Computed values

MoBr4 adsorbed on Mo(110) with an O precoverage of 10.7 nm⁻², cell cross-section 1.12 nm^2
functional: rev-vdW-DF2
remark: a bond is so stretched that an adsorbate may be little more than its pieces; the layer rearranges into a higher form than its reference, and a lower one may exist; it may split as it lands; the layer has a lower arrangement that the search missed
net Bader charge on the adsorbate: -0.37 e
work function change on adsorption: -0.09 eV
highest harmonic wavenumber of the adsorbate: 293 cm-1

polar orthorhombic (Pca21) ZrO2 with N on 1.56% of the anion sites and H on 1.56% of the anion sites, unstressed, Zr32O62NH simulation cell, polarization switching of 32 f.u. along the lowest unconstrained path identified
functional: HSE06 on r²SCAN+rVV10 geometries
calculated band gap (at the transition state): 5.17 eV

α-cristobalite SiO2(101) with a single-silanol density of 4.9 nm⁻², band of the O-H stretch of weakly hydrogen-bonded OH bonded to Si (one mode per cell) at the reacting site after the step O-H* + Hf(MeCp)2Me(OMe) → O-Hf(MeCp)2Me* + MeOH, supercell cross-section 1.6 nm²
functional: DFT (PBEsol)
remark: the product may have lower forms
mean length of the stretching bonds: 0.981 Å

MoI2* dissociation to MoI* and I* on Mo/Si-terminated t-MoSi2(110)
functional: RPBE//rev-vdW-DF2
remark: this method puts whole depositions too far uphill
reaction energy (each species adsorbed separately): 0.61 eV

amorphous In-Ga-Zn oxide (In:Ga:Zn = 3:1:2), O atom (bonded to 1 In, 1 Ga and 1 Zn; 2.15 Å from the defect) at interstitial H (charge +1; as a hydroxyl; nearest metals Zn at 2.4 Å, In at 2.5 Å, Zn at 2.7 Å, In at 2.8 Å and Ga at 2.8 Å)
functional: HSE06 on r²SCAN geometries
remark: such values missed their lab check; a learned potential made the glass; the sign means little, as η is near 1
quadrupole coupling C_Q of ¹⁷O: 4.10 MHz

aqueous conversion of [Hf(C4H5NO4)(OH)2(H2O)3] (dodecahedral, singlet, ligand bound by 1 amine N and 2 carboxyl O) to [Hf(C4H5NO4)(OH)2(H2O)2] (pentagonal bipyramidal, singlet, ligand bound by 1 amine N and 2 carboxyl O), balanced by liquid water; ligand, in any protonation state: iminodiacetate
functional: PBE0-D3(BJ)/SMD//B3LYP-D4 with no outer waters
remark: not checked against measurements
standard Gibbs energy change at 25 °C: -27.6 kJ/mol

amorphous Si2N2O with 1.7 NH2, 3.4 OH and 3.4 NH per nm², etch step (*NH)2(*O)SiF + HCl(g) → (*NH)2SiClF + *OH (HCl breaking the Si-O back bond), at the Si that starts bonded to F at 1.59, O at 1.64, N at 1.69 and N at 1.71 Å, whose 1.64 Å bond breaks, 1.18 nm² cell
functional: transition-state theory on r²SCAN+rVV10
remark: this method missed its lab check on barriers; a higher saddle may lie on the way; its edge-sharing tetrahedra may be unusually reactive; one patch of a glass that a learned potential made; one site of one small amorphous model; the surface is metastable, as it has a lower form
log10 of the rate of crossing the barrier in s⁻¹ (from the gas at 1 Torr, per free site, 250 °C): -8.1
log10 of the rate of crossing the barrier in s⁻¹ (from the gas at 1 Torr, per free site, 600 °C): -3.8

gaseous RhCp(CO)(PF3), name: carbonyl(cyclopentadienyl)(trifluorophosphine)rhodium
functional: G0W0@ωB97X-D3(BJ)//ωB97X-D3(BJ)
remark: not checked against measurements
binding energy of occupied level 25 (counted from the highest, with levels of like energy grouped): 23.0 eV
binding energy of occupied level 26 (counted from the highest, with levels of like energy grouped): 27.4 eV
binding energy of occupied level 27 (counted from the highest, with levels of like energy grouped): 34.4 eV
binding energy of occupied level 28 (counted from the highest, with levels of like energy grouped): 38.0 eV
binding energy of occupied level 29 (counted from the highest, with levels of like energy grouped): 39.5 eV

an O dangling bond (backed by two Hf) near the interface of amorphous HfO2 on monolayer WS2, 1.2 Å into the amorphous HfO2 from interface 1, total charge 0, reaction: O-H + H′2 → O-H′ + HH′
functional: r²SCAN+rVV10 + harmonic transition-state theory
remark: one path at one site in one model; only H's modes are counted; no tunnelling; not checked against measurements
kinetic isotope effect on the forward rate, hydrogen over deuterium (at 125 °C): 2.4
kinetic isotope effect on the forward rate, hydrogen over deuterium (at 400 °C): 2.1
kinetic isotope effect on the reverse rate, hydrogen over deuterium (at 125 °C): 2.4
kinetic isotope effect on the reverse rate, hydrogen over deuterium (at 400 °C): 2.1

HfSiO4 [I41/amd], P on Si's site next to P on Si's site, charge +1, spin 1/2, about C1 symmetry, nucleus: O with 1 P at 1.60 Å and 2 Hf at 2.23 to 2.29 Å, 1.6 Å from the atom with the most spin
functional: HSE06 hybrid DFT
remark: this charge is never the stable one
principal ¹⁷O hyperfine value (smallest in size): -15.9 MHz
principal ¹⁷O hyperfine value (middle in size): -16.2 MHz
principal ¹⁷O hyperfine value (largest in size): -29.8 MHz
core-polarization part of the isotropic ¹⁷O hyperfine coupling: 2.88 MHz

Ge(001)-(2×1):Cl surface (termination intact outside the sites involved), band of the bend of GeH bonded to three Ge (2 modes per cell) at the reacting site after the step SiH4(g) → SiH3* + H* (at the two atoms of one dimer (bare Ge and bare Ge)), supercell cross-section 2.6 nm²
functional: r²SCAN+rVV10
remark: the product may have lower forms
harmonic wavenumber of the band's lowest mode: 545 cm-1
harmonic wavenumber of the band's highest mode: 553 cm-1

cubic Ni3Al [Pm-3m, No. 221], N interstitial migration
functional: r2SCAN meta-GGA
remark: not checked against measurements; run without spin, though r2SCAN would give the crystal moments
migration barrier for diffusion in three dimensions (without zero-point energy): 2.32 eV
migration barrier for diffusion in three dimensions (with zero-point energy): 2.29 eV

In-Zn-O in the amorphous phase (In:Zn at. ratio 1:3), In atom (bonded to 5 O; 3.33 Å from the defect) (the lower in shift of 2 such) at an O vacancy holding two H (charge 0; as two H on metals; the missing O was bonded to 1 In and 3 Zn; nearest metals In at 2.0 Å, Zn at 2.1 Å, Zn at 2.1 Å, Zn at 2.3 Å and In at 3.3 Å)
functional: r2SCAN meta-GGA
remark: not checked against measurements; a learned potential made the glass; with the core hole its sign may differ
initial-state In 1s binding-energy shift (relative to its element's mean in the defect-free film): 0.22 eV
initial-state In 1s binding-energy shift (relative to the same atom without the defect): 0.07 eV

monoclinic HfO2 [P21/c], Sc on Hf's site next to interstitial Cu, net spin 0 μB at charge 0 and 1 μB at charge -1, in a metastable form at charge 0
functional: r2SCAN meta-GGA
remark: one charge is never the lowest (negative U); the host also self-traps holes; such values missed their lab check
emission width at 0 K (hole capture at charge -1): 0.53 eV

loss of one Cl atom from adsorbed HfH(NH2)Cl2 to the Hf/N-terminated HfN(100) surface, leaving HfH(NH2)Cl* and Cl*
functional: r²SCAN+rVV10//rev-vdW-DF2
remark: the same calculation in rev-vdW-DF2 missed its lab check
activation barrier from the adsorbed reactant: 0.92 eV

the reaction CH3CH(CH3)OH* → CH3CH(CH3)O* + H* on Rh(111) precovered with 2.5 Me-amd per nm², 1.57 nm² cell, Me-amd: N,N'-dimethylacetamidinate
functional: harmonic transition-state theory on r²SCAN+rVV10//rev-vdW-DF2
remark: the same calculation in rev-vdW-DF2 missed its lab check on clean surfaces' barriers; any barrier to entering the layer is left out; the slab's lower magnetic state isn't used; may be too fast, as any rise to the separated fragments isn't counted
log10 of the reaction probability per collision from the gas (300 °C, if the layer doesn't block it): -0.6